GeSi6C7 [#44] by r²SCAN -> average volume per atom 10.5 Å³/atom
Cs2CdTe2 [#72] by HSE -> E_form -1.04 eV/atom
MgNi5Sn [P4/mmm], on the lattice of MgPd5Sn by r²SCAN -> avg. NN distance rNN 2.684 Å, d_avg (Ni site to first-shell neighbours) 2.746 Å
Nb2WGe2 [#127] by SOGGA -> E_form -0.32 eV/atom
PuGa2 [#191], +2.25% biaxial strain in the (11-20) plane by LDA -> calculated bandgap 0.00 eV
Ba2CPNIBr [#6] by HSE -> calculated bandgap 3.67 eV
KHfCl3 [P63/mmc] by TM (remark: doubtful) -> near-Fermi-level density of states (DOS, window half-width ≈ 0.2 eV) 0.359 states/eV per atom
Al2SSe2 [#164] by HSE12 -> calculated bandgap 1.56 eV
CuAsSe4 [#82] by PBEsol+DMFT -> calculated bandgap 0.00 eV
Ruddlesden-Popper Ca3Ti2O7 by GGA-PBEsol -> average volume per atom 11.8 Å³/atom
Ir7Sn [#225] by SevenNet-0 (machine-learned potential) -> compression modulus 306 GPa
Zr3Pt2NiGe3 [#156], on the lattice of Ti3Pt2NiGe3 by HSE -> avg. NN distance rNN 2.483 Å, d_avg (Zr site to first-shell neighbours) 2.637 Å
MgZn7O8 [Cm], +1.6% biaxial strain in the (100) plane by PET-OMAD-S+D3(BJ) (machine-learned potential) -> average volume per atom 11.7 Å³/atom
Sn3GeSi10 [#160] by SCAN+rVV10 -> E_form 0.13 eV/atom
L12 trinickel aluminide, -1% biaxial strain in the (001) plane by AM05 -> calculated bandgap 0.00 eV; vs measured: unstrained Ni3Al (Cu3Au type, Pm-3m): band gap = 0 eV (a metal, no gap)
ZrCd2Sb [I-4m2] by r²SCAN -> compression modulus 87 GPa
BaSr4Ca4 [#139] by HSE12s -> average volume per atom 52.5 Å³/atom
Au3Ag4Cu2Bi3 [P3m1] by GGA-PBEsol -> average volume per atom 19.7 Å³/atom
Ag2Sn3Pb [Pn-3m] by PET-OMat-S (machine-learned potential) -> E_form 0.05 eV/atom
Sr2CPNIBr [Pm] by DD-r2SCANH -> calculated direct band gap 4.809 eV
ZrHg2Sb [#119], -2.4% biaxial strain in the (001) plane by r²SCAN -> near-Fermi-level density of states (DOS, window half-width ≈ 0.2 eV) 0.420 states/eV per atom, ⟨vF⟩ 5.070 10⁵ m/s, E_strained − E_unstrained 13.18 meV per atom, mean in-plane normal stress in the tension-positive convention -4.232 GPa
BaLiZnAl [R3m] by GAM -> E_form 0.26 eV/atom
MoW2Se3Te3 [#156], at 2 GPa by HSE -> calculated bandgap 0.00 eV
ScHfSn [P4/nmm] by GGA-PBEsol -> average volume per atom 22.7 Å³/atom